## cassiterite (tin dioxide), Ni substitutional on Sn (Ni_Sn), charge +1, spin 1/2, about C2v symmetry, nucleus: Sn with 6 O at 2.06 to 2.09 Å, 4.89 Å from the atom with the most spin, mean of 4 alike
HSE06 results
remark: the isotropic part lacks core polarization
principal ¹¹⁹Sn hyperfine value (smallest in size): 8.81 MHz
principal ¹¹⁹Sn hyperfine value (middle in size): 10.3 MHz
principal ¹¹⁹Sn hyperfine value (largest in size): 10.4 MHz